At the r2SCAN level, cubic ScVRu2 (No. 225) shows a rigidity modulus of 95 GPa and a modulus of elasticity in tension of 247 GPa. At the r2SCAN level, orthorhombic LiZn2Be2AlS6 (No. 33) shows a rigidity modulus of 39 GPa and a modulus of elasticity in tension of 100 GPa. At the r2SCAN level, trigonal Rh2InSn2 (No. 164) shows a rigidity modulus of 50 GPa and a modulus of elasticity in tension of 132 GPa. At the r2SCAN level, orthorhombic Y2ThNi2 (No. 71) shows a rigidity modulus of 32 GPa and a modulus of elasticity in tension of 84 GPa.